First-principles data

When beta-yttrium pyrosilicate is calculated with PBE0 (remark: without LO-TO splitting), the top optical phonon is 1088 cm⁻¹.
We ran r2SCAN+rVV10, from the Fermi surface on Ta2S3 (space group P21/m) and found that its mean plasma frequency is 2.36 eV.